Formula; Space group; Functional; Result
BaSbAs; Cmcm; r2SCAN+rVV10; formation enthalpy -0.94 eV per atom
chromium manganese carbide (Cr3Mn4C3); P63mc; PBE; "ρ 7.52 g/cm^3; energy relative to competing phases 17 meV/atom; E_coh per atom 5.24 eV per atom; electronic density of states at the Fermi level N(E_F) 0.91 per eV per atom"